Computed values

amorphous SiO$_2$ with 4.1 Si-CH$_3$ groups/nm², Hf atom (bonded to 4 F, and to 2 O of the surface) of intact adsorbed HfF4, coverage = 0.69/nm2
functional: r2SCAN ΔSCF on r2SCAN+rVV10 geometries
remark: not checked against measurements; one small patch, and a learned potential made the glass; less sure for a transition metal in a compound
Hf 4f7/2 BE shift from Hf with 4 bonded F neighbors in HfF$_4$ vapor: -2.84 eV
initial-state part of BE(Hf 4f7/2) − BE(4f7/2 of Hf bonded to 4 F in HfF$_4$ gas): -1.67 eV
screening term in ΔE$_B$(Hf 4f7/2) relative to Hf bound to 4 F in HfF$_4$(g): -1.17 eV

hydroxylated monoclinic HfO2(-111), with 2.3 terminal OH and 2.3 bridging OH per nm², Hf atom (bonded to O and 11 C, and to O of the surface) of intact adsorbed Hf(MeCp)2Me(OMe), coverage 0.76 per nm²
functional: r2SCAN ΔSCF on r2SCAN+rVV10 geometries
remark: its lab check passed, but had no case like this; less sure for a transition metal in a compound
Hf 4f7/2 core-level shift with respect to the substrate line: -0.26 eV
initial-state component of the Hf 4f7/2 binding energy shift with respect to the substrate line: 0.00 eV
core-hole screening contribution to the Hf 4f7/2 BE shift relative to the substrate signal: -0.26 eV